Calculated properties

Rh-on-Rh(111) thermal ALD with (C2H5C5H4)Rh(CO)2 dosed before O₂ in each cycle, doses: 10 Pa for 2 s then 100 Pa for 10 s, with 5 s purges; a mean-field microkinetic model on RPBE//rev-vdW-DF2 (worse than guessing on published processes) (remark: this model missed its lab check; the model has no sink for the precursor's carbon, so any that stays limits growth; no growth of Rh, with solid C favoured; that may be false, as this functional puts deposition too far uphill); net number of Rh atoms deposited per unit area per cycle at 100 °C: 0.00 atoms/nm²